DFT results

- BaCaTiO4 (P21/m): r²SCAN shifted to the HSE06 gap real part of the refractive index for E ∥ b at 589 nm 1.83, n (λ = 589 nm, E at 16° to c) 1.90, refractive index at 589 nm in a direction 34° from the a axis 1.92